{"compound": "bare monoclinic ZrO2(001)", "system": "ordered monolayer of the thiol C10H5F17S (R-SH → RS* + H*, R = 1H,1H,2H,2H-perfluorodecyl, H* on a surface anion), 2.48 molecules per nm², 2 per cell", "method": "rev-vdW-DF2", "remark": "not checked against measurements; the surface may rebuild to a lower form; includes a rearrangement of the surface", "average reaction energy per adsorbate (uncoated surface and gas as reference, negative = favourable) [eV]": -2.23, "reaction energy per unit area relative to the uncoated surface and gas-phase molecules (negative = favorable) [eV/nm²]": -5.5}